1. amorphous InGaZnO4 with a low mass density of 4.75 g cm⁻³, O atom (bonded to 1 In, 1 Ga and 1 Zn; 3.93 Å from the defect) at interstitial H (charge +1; as a hydroxyl; nearest metals Ga at 2.2 Å, Zn at 2.3 Å, Zn at 2.4 Å, In at 3.1 Å and Ga at 3.1 Å): LAK on r2SCAN geometries (remark: such values missed their lab check; a learned potential made the glass; includes a lasting rearrangement of the glass) quadrupole coupling C_Q of ¹⁷O 4.02 MHz